Simulation summary

Crystal & Symmetry & Case & Functional & Remark & Result \\
\hline
amorphous hydrogenated silicon carbide (a-SiC:H) containing 42 at.% hydrogen (Si$_{40}$C$_{44}$H$_{60}$ model) & - & reaction Si-H + H2O → Si-OH + H2 of one molecule with one Si-H bond, at one 1.49 Å bond picked for a low transition state, with the attacked Si bonded to H at 1.49, C at 1.85, C at 1.93 and C at 1.97 Å, and the leaving H to 1 Si, with the molecule beside it, before it reacts & r2SCAN+rVV10 & the glass is a bond-switching model & attacked-Si Bader charge 2.67 e; Bader charge of the leaving hydrogen -0.68 e; Bader effective charge of the O atom originating from the molecule -1.23 e; Bader charge q(H) of the transferred atom 0.60 e \\
methylated amorphous SiO$_{2}$ with 2.8 × 10¹⁴ Si-CH$_{3}$/cm² and 1.4 × 10¹⁴ OH/cm² (SiOCH model) & - & reaction C2H3O2* + NH3 → AcOH + NH2* at a full inhibitor layer of acetic acid (bound by AcOH + OH* → C2H3O2* + H2O; 0.7 per nm²), 1.45 nm² cell & r2SCAN+rVV10 & one patch of a glass that a learned potential made; the slab may have a lower form & Bader net atomic charge of the reacting Si at the saddle point 3.32 e; Bader net atomic charge of the reacting N at the saddle point -1.44 e; Bader net atomic charge of the reacting H at the saddle point 0.58 e \\
TaAs & I41md & free-standing 1.72 nm thick (100) film, 10 atomic layers & PBEsol + non-self-consistent spin-orbit coupling on rescaled r2SCAN geometries & - & g(E$_{F}$), electronic density of states per atom at the Fermi level 0.312 states/(eV atom) \\
Cl on O's site in amorphous InGaZnO4 (cooled at 3 K/ps) & - & at an O site originally bonded to Zn at 1.98 Å, In at 2.15 Å, In at 2.17 Å, In at 2.19 Å & DD-PBE0 & a learned potential made the glass; not checked against measurements; one site in one model & ΔE$_{rxn}$ of O vacancy filling (½Cl$_{2}$ reference, charge 0 → +1, E$_{F}$ = E$_{C}$, negative when favored) -1.56 eV; ΔE$_{rxn}$ of O vacancy filling (½Cl$_{2}$ reference, charge +2 → +1, E$_{F}$ = E$_{C}$, negative when favored) -1.74 eV \\
the gas-phase abstraction CrO2Cl2 + H → CrO2Cl + HCl & - & - & ωB97X-D3(BJ) & - & d(Cr-Cl) for the reacting bond of reactant 1 2.11 Å; Cr–Cl Mayer bond order in the first reactant (reacting bond) 1.05; Hirshfeld atomic charge on chromium in reactant 1 0.70 e \\
Si nitride Si-N scission by NH$_{3}$ (Si(NHSiH$_{3}$)$_{2}$F-NHSiH$_{3}$ cluster, aqueous phase) & - & 3 further explicit waters, etchant at 1 mol/L, associative path & B3LYP-D4/C-PCM & this method missed its lab check; ωB97M-V's Si-N barriers are far below those from measured etch rates & Gibbs free energy rise ΔG (25 °C, between the two barrier-defining points of ωB97M-V) 96.0 kJ mol⁻¹ \\
gas-phase reaction e + NbCl$_{5}$(PH$_{3}$) → PH$_{3}$⁺ + NbCl$_{5}$ + 2e & - & - & B2GP-PLYP-D3(BJ)//ωB97X-D3(BJ) & not checked against measurements & thermochemical reaction threshold ΔE(0 K) 10.38 eV \\
single gas-phase pair of neutral I and Cs atoms & - & lowest electronic state found, head-on collision, by centre-of-mass energy & scalar-relativistic Hartree-Fock & not checked against measurements & minimum internuclear distance at a collision energy of 1000 eV 0.758 Å; minimum internuclear distance at a collision energy of 3000 eV 0.540 Å \\
4H-SiC & P63mc & Si on C's site, 4H polytype, charge +1, spin 1/2, on the quasi-cubic site of C, about C1 symmetry, nucleus: Si with 4 Si at 2.16 to 2.22 Å, part of the defect and with the most spin & HSE06 & the isotropic part lacks core polarization & ²⁹Si a$_{iso}$ -1.83 MHz; b(²⁹Si) (A∥ = a + 2b) -43.3 MHz \\
gaseous Mo(NCMe) & - & name: (acetonitrile)molybdenum & ωB97X-D3(BJ) & - & ZPVE 1.264 eV; lowest harmonic vibrational frequency 102 cm⁻¹; highest harmonic frequency 3146 cm⁻¹ \\
the reaction cyclo[CH2CH2CH2CH2CH2CH]* → cyclo[CH2CH2CH2CH2CHCH]* + H* on Mo(110) & - & - & rev-vdW-DF2 & this method missed its lab check & E$_{a}$ from the adsorbed reactant 0.21 eV \\
C2 dissociation (C2* → 2 C*) over Ir(111) & - & - & rev-vdW-DF2 & not checked against measurements & reaction energy at infinite separation of the adsorbed species -0.94 eV \\
CH$_{3}$_ad → CH$_{2}$_ad + H_ad on Ru(0001) with a pre-existing CH$_{3}$ adlayer of density 6.9 nm⁻² & - & 1.02 nm² cell & r2SCAN+rVV10//rev-vdW-DF2 & the same calculation in rev-vdW-DF2 missed its lab check on clean surfaces' barriers & E$_{a}$ from the adsorbed reactant 0.70 eV; reverse activation energy relative to the separately adsorbed products 0.58 eV; difference in gas-referenced transition-state energy between the covered and clean surfaces (covered − clean) 0.84 eV \\
freestanding (112)-oriented tetragonal HfO$_{2}$ (P42/nmc) thin film with a thickness of 8 cation layers & - & indexed on a 3.6 × 3.6 × 5.2 Å cell, with 3 × (O replaced by 2 F) on each face per 36 Å² cell & PBEsol on r2SCAN+rVV10 geometries & not checked against measurements; the film left that phase as it relaxed, and what it became depends on the search & excess energy normalised to surface area, averaged over both sides, taking the crystal and free HF and H$_{2}$O at 0 K as zero -1.103 J/m^2; total energy referenced to the monoclinic (P21/c) bulk crystal and isolated HF and H$_{2}$O at T = 0 K -178.1 meV per cation; energy of the exchange reaction between the bare film and HF, evolving H$_{2}$O, per O replaced by 2 F (negative if exothermic) -2.123 eV; size of the vacuum-level shift from one face to the other 0.01 eV \\
Al(CH3)Cl2(a) → AlCl2(a) + CH3(a), RhAl(110), Al/Rh termination & - & - & RPBE//rev-vdW-DF2 & - & E$_{a}$ from the adsorbed reactant 0.26 eV; saddle-point energy with respect to the gaseous reactant -0.50 eV \\
interstitial hydrogen near the 4H-SiC(1-100)/SiO$_{2}$ interface & - & 5.6 Å into the amorphous SiO2 from interface 2, bonded to 1 O at charge +1, bonded to 1 Si at charge -1, Fermi level at the VBM of 4H-SiC, against H2 molecules & HSE06 & one site in one model; not checked against measurements & formation energy of the +1 charge state -0.64 eV; formation energy of the -1 charge state 3.78 eV \\
wurtzite aluminum nitride & - & C$_\text{N}$ defect, charge +2, spin 1/2, about Cs symmetry, nucleus: Al with 3 N at 1.85 to 1.88 Å and 1 C at 1.95 Å, 1.95 Å from the atom with the most spin & HSE06 & this charge is never the stable one; the ground state is unsure; the isotropic part lacks core polarization & ²⁷Al isotropic hyperfine coupling constant -21.2 MHz; b(²⁷Al) = (A$_{∥}$ − A$_{iso}$)/2 -0.37 MHz \\
pristine (100) surface of TiN & - & reaction [C4H9O3P]H* + MoOCl4 → [C4H9O3P]MoOCl3* + HCl at a full inhibitor layer of butylphosphonic acid (bound by BuPO3H2 → PC4H10O3* + ½ H2; 5.6 per nm²), less one molecule per cell,, 1.78 nm² cell & r2SCAN+rVV10 & - & transition-state H–Cl distance (reacting atoms) 1.72 Å; transition-state Mo–O distance (reacting atoms) 2.44 Å; transition-state O–H distance (reacting atoms) 1.06 Å; transition-state Mo–Cl distance (reacting atoms) 3.00 Å \\
silicon (Si) & Fd-3m & intrinsic stacking fault (ISF) on (111), with 10×10²⁰ free holes per cm³ & r2SCAN & not checked against measurements & planar fault energy 44.0 mJ/m² \\
gas-phase dissociative electron attachment e⁻ + ZrCpH2 → ZrH2 + Cp⁻ & - & - & B2GP-PLYP-D3(BJ)//ωB97X-D3(BJ) & not checked against measurements & thermochemical reaction threshold ΔE(0 K) 3.02 eV \\
rupture of the Si–N linkage of Si(NH$_{2}$)$_{2}$(OH)–NH$_{2}$ (a molecular model of silicon nitride) by HF and H$_{3}$O⁺ acting together in water & - & 3 further explicit waters, etchant at 1 mol/L, its parts already together, associative path & ωB97M-V/SMD//B3LYP-D4 & this method missed its lab check; another path, with a much lower barrier, may be taken instead; ωB97M-V's Si-N barriers are far below those from measured etch rates & ΔG‡ at 25 °C (maximum rise in G from the reactants or any prior minimum) 47.8 kJ mol⁻¹; log10 of the Eyring rate constant per bond (s⁻¹) at 25 °C and 1 M preassociated etchant 4.4 \\
aqueous cleavage of the P-O bond of [P(O)(OH)2-OP(O)2(OH)]⁻ by water & - & 3 further explicit waters, in pure water, direct path with no adduct & ωB97M-V/SMD//B3LYP-D4 & this method missed its lab check & ΔG of the reactant complex vs. separated reactants (25 °C) -18.2 kJ mol⁻¹; Gibbs energy of the transition state relative to the separated reactants (P-O forms and P-O breaks, 25 °C) 100.2 kJ/mol; free energy of the product complex with respect to the isolated reactants at 25 °C -41.0 kJ mol⁻¹ \\
gas-phase dissociation InH2(NEt2) → InH(NEt2) + H & - & - & CCSD(T)//ωB97X-D3(BJ) & not checked against measurements & bond dissociation energy at 0 K 3.04 eV \\
MoOCl$_{4}$* + SiCl$_{3}$* → MoOCl$_{3}$* + SiCl$_{4}$* step on the (112) surface of tetragonal MoSi$_{2}$ with Si termination & - & - & rev-vdW-DF2 & this method missed its lab check; the surface itself rearranges; a lower path, on which other bonds change too, may exist; a much lower path may exist; further bonds break past the saddle & ΔE‡ from the separately adsorbed reactants 1.90 eV \\
SiCl$_{2}$CH$_{3}$(ads) → CH$_{3}$(ads) + SiCl$_{2}$(ads) on δ-Ni$_{2}$Si(100) with Ni termination, axes b < a < c & - & - & harmonic transition-state theory on optB88-vdW//rev-vdW-DF2 & the same calculation in rev-vdW-DF2 missed its lab check on barriers & base-10 logarithm of the forward reaction rate constant in s⁻¹ at 200 °C 3.7; base-10 logarithm of the forward reaction rate constant in s⁻¹ at 300 °C 5.2; base-10 logarithm of the forward reaction rate constant in s⁻¹ at 400 °C 6.3; log10 of the backward rate constant in site⁻¹ s⁻¹ at 300 °C and unit coverages 9.9 \\
rutile tin dioxide & - & N$_\text{O}$–H$_\text{i}$ complex, charge +1, spin 1/2, about Cs symmetry, nucleus: N with 3 Sn at 2.10 to 2.13 Å, part of the defect and with the most spin & DD-PBE0 on HSE06 geometries & a lower, rearranged state exists & isotropic ¹⁴N hfcc 31.6 MHz; ¹⁴N anisotropic hyperfine constant b (A∥ = a + 2b) 41.7 MHz; ¹⁴N NQCC 4.13 MHz; N↑ − N↓ in the atom's Voronoi cell 0.936 electrons \\
HfSiO4 & I41/amd & Sn on Hf's site, charge -2 & r2SCAN & such values missed their lab check; the frozen core may make Si's shifts 10 to 20% too large & Si 2p ΔBE (initial state, defective minus perfect crystal, 2-atom average at 3.0 Å from the defect center) -0.85 eV; initial-state shift in Si 2p core-electron binding energy (ΔCEBE) from its perfect-crystal value, for a single atom 3.7 Å from the defect center -0.78 eV \\
one Au adatom on a bare (010)-oriented NiSi surface (Pnma cell with its shortest axis along b) & - & - & transition-state theory on r2SCAN+rVV10 & this method missed its lab check on barriers; a lower route may have been missed; the thin slab distorts; the surface is metastable, as it has a lower form & hopping rate per path in the second easiest direction at 25 °C 9.2e-10 s⁻¹; hopping rate per path in the second easiest direction at 100 °C 1.8e-05 s⁻¹; hopping rate per path in the second easiest direction at 250 °C 1.4 s⁻¹; hopping rate per path in the second easiest direction at 400 °C 700 s⁻¹ \\
Si0.5Ge0.5(100)-(2×1), with one H on each dimer atom & - & Mo(CO)6 adsorbed, 1.22 nm² cell & transition-state theory on r2SCAN+rVV10 & not checked against measurements; one random arrangement of the alloy & lg(k$_{des}$/s⁻¹), molecular desorption, T = 150 °C 12.8 \\
the reaction CH3C(CH)OH* → CH3C(C)OH* + H* on Rh(111) & - & - & r2SCAN+rVV10//rev-vdW-DF2 & the same calculation in rev-vdW-DF2 missed its lab check; the slab's lower magnetic state isn't used & E$_{a}$ from the adsorbed reactant 0.20 eV \\
one In atom on suspended single-layer 1T-TiS$_{2}$ with a closest-spaced pair of V_S, one per face & - & - & HSE06+rVV10 on r2SCAN+rVV10 geometries & not checked against measurements; the empty opening is metastable; assumes that the spin changes freely & activation energy for penetration of the sheet from the site where it lands 1.72 eV \\
amorphous In-Zn oxide (In:Zn = 1:5) & - & Zn atom (bonded to 4 O; 2.76 Å from the defect) at interstitial H (charge +1; as a hydroxyl; nearest metals Zn at 2.4 Å, Zn at 2.4 Å, Zn at 2.4 Å, Zn at 2.5 Å and Zn at 2.5 Å) & r2SCAN & such values missed their lab check; a learned potential made the glass & nuclear quadrupole coupling constant C_Q of ⁶⁷Zn 26.9 MHz; EFG tensor asymmetry 0.58 \\